Magnesium replacing sodium in α-sodium monouranate (1 in 8) was studied in DD-RSH-CAM, where its total spin magnetic moment of the cell equals 1 Bohr magnetons.

Chlorine replacing sulfur in CaCu2GeS4 [I-42m] (1 in 16) was studied in LDA, where its total spin magnetic moment of the cell equals 0.939 Bohr magnetons and its largest local magnetic moment (spin contribution) equals 0.282 Bohr magnetons.

Within r²SCAN+rVV10, sulfur replacing chlorine (next to 1 Mn) in Fr2MnCl4 [I4/mmm] (1 in 16) is found to have a total spin magnetic moment of the cell of 1 Bohr magnetons and a largest local magnetic moment (spin contribution) of 4.540 Bohr magnetons.

Within HSE06, a neutral vanadium-on-zirconium antisite (site 1 of 2) in Zr2Ti2VN5 [I4mm] (50-atom cell) is found to have a total spin magnetic moment of the cell of 10.89 Bohr magnetons and a largest local magnetic moment (spin contribution) of 1.917 Bohr magnetons.

Within PBEsol, fluorine replacing oxygen (site 2 of 2) in jimboite (Mn3B2O6) (1 in 24) (remark: not the ground state) is found to have a total spin magnetic moment of the cell of 59.07 Bohr magnetons and a largest local magnetic moment (spin contribution) of 4.292 Bohr magnetons.

Pt substituting for Ag in Ca2AgO6I [R3] (1 in 4) was studied in WC, where its total spin magnetic moment of the cell equals 1 Bohr magnetons and its largest local magnetic moment (spin contribution) equals 0.574 Bohr magnetons.

Ru substituting for Ge in Fe3Ge [Pm-3m] (1 in 8) was studied in BEEF-vdW (remark: doubtful), where its total spin magnetic moment of the cell equals 53.87 Bohr magnetons.

Within AM05, Cl substituting for Se in Ag2ZnGeSe4 [I-4] (1 in 16) is found to have a total spin magnetic moment of the cell of 0.926 Bohr magnetons and a largest local magnetic moment (spin contribution) of 0.284 Bohr magnetons.

Zinc replacing aluminum in yttrium orthoaluminate [Pnma] (1 in 8) was studied in r²SCAN+D3(BJ)-ATM, where its total spin magnetic moment of the cell equals 1 Bohr magnetons and its largest local magnetic moment (spin contribution) equals 0.165 Bohr magnetons.

Within r²SCAN, a neutral S vacancy (site 3 of 3) in La3CoGaS7 [P63] (24-atom cell) is found to have a total spin magnetic moment of the cell of 6 Bohr magnetons and a largest local magnetic moment (spin contribution) of 2.490 Bohr magnetons.

The neutral silver self-interstitial in KAgCl3 [C2/c] (30-atom cell) was studied in r²SCAN (remark: doubtful), where its total spin magnetic moment of the cell equals 1 Bohr magnetons.

A neutral N vacancy in Ba2RuN2 [I4/mmm] (25-atom cell) was studied in vdW-DF-cx, where its total spin magnetic moment of the cell equals 3 Bohr magnetons and its largest local magnetic moment (spin contribution) equals 1.424 Bohr magnetons.

Iron replacing vanadium in mcbirneyite (copper(II) orthovanadate) (1 in 4) was studied in r²SCAN+rVV10, where its total spin magnetic moment of the cell equals 7 Bohr magnetons and its largest local magnetic moment (spin contribution) equals 0.979 Bohr magnetons.

A neutral hafnium-on-yttrium antisite in YHfCo4 [F-43m] (24-atom cell) was studied in r²SCAN (remark: doubtful: two programs disagree under PBEsol), where its total spin magnetic moment of the cell equals 15.44 Bohr magnetons.

Iodine replacing chlorine (site 1 of 3) in CsCaMnCl6 [C2] (1 in 18) was studied in SCAN, where its total spin magnetic moment of the cell equals 12 Bohr magnetons and its largest local magnetic moment (spin contribution) equals 3.908 Bohr magnetons.

Within revTPSS, a neutral missing tantalum atom in silver tantalate [R-3c] (40-atom cell) is found to have a total spin magnetic moment of the cell of 1 Bohr magnetons and a largest local magnetic moment (spin contribution) of 0.339 Bohr magnetons.